{"formula": "rhombohedral Ba4N2HBr", "sg": "R-3m", "case": "neutral Ba monovacancy (6-fold site), periodic cell with 32 atoms", "xc": "DD-PBE0", "calculated max. energy gap near EF [eV]": 1.022, "calculated energy gap between occupied and unoccupied states [eV]": 0.831, "total spin moment ms of the cell [μ_B]": 2, "largest on-site spin moment [μ_B]": 0.635}
{"formula": "tetragonal W3V2Ta", "sg": "P4/mmm", "case": "neutral vanadium monovacancy, 24-atom cell, μi = μi(pure element)", "xc": "r²SCAN", "defect formation energy [eV]": 4.25}